First-principles data

crystal & space group & functional & calculated electronic band gap [eV] \\
\hline
InCoSb & F-43m & WC & 0.0 \\